| formula | space group | method | lowest zone-centre optic mode frequency (negative when imaginary) [cm-1] |
|---|---|---|---|
| monoclinic HgNa2SiSSe3 | Cm | r²SCAN | 46.08 |